{"formula": "FeNiSi4", "sg": "No. 123", "xc": "r2SCAN meta-GGA", "volume [Å^3/atom]": 12.7}